First-principles data

According to DFT (PBEsol), the band of the antisymmetric B-Cl stretch of Cl bonded to B (one mode per cell) at the reacting site after the step Si-H* + BCl3 → Si-BCl2* + HCl on Si(100)-(2×1), with one H on each dimer atom (1.2 nm² cell) (remark: the product may have lower forms) has a harmonic wavenumber of 888 cm-1.
According to rev-vdW-DF2, the band of the torsion of CH3 bonded to C (one mode per cell) at the reacting site after the step O-H* + Si(nPr)Cl3 → O-Si(nPr)Cl2* + HCl on OH-terminated α-cristobalite SiO<sub>2</sub>(101) with 4.9 single Si-OH groups per nm² (1.6 nm² supercell) (remark: such values missed their lab check in r2SCAN+rVV10; the product may have lower forms; less sure, as it couples to atoms that were held) has a harmonic wavenumber of 263 cm-1.
According to DFT (PBEsol), the band of the C-H stretch of CH3 bonded to N (the 2nd highest in wavenumber of 3 such; one mode per cell) at the reacting site after the step Hf(NEtMe)4 → Hf(NEtMe)3* + NEtMe* on pristine β-Si<sub>3</sub>N<sub>4</sub>(0001) (1.5 nm² supercell) (remark: such values missed their lab check in r2SCAN+rVV10; the product may have lower forms) has a harmonic wavenumber of 2839 cm-1.
At the DFT (PBEsol) level, the band of the O-H stretch of hydrogen-bonded OH bonded to two Hf (one mode per cell) at the reacting site before the step OH* + aniline → NHPh* + H2O on hydroxylated (-111) surface of monoclinic HfO<sub>2</sub> with 2.3 terminal OH/nm² and 2.3 bridging OH/nm² (1.3 nm² supercell) (remark: such values missed their lab check in r2SCAN+rVV10) shows a harmonic wavenumber of 2687 cm-1.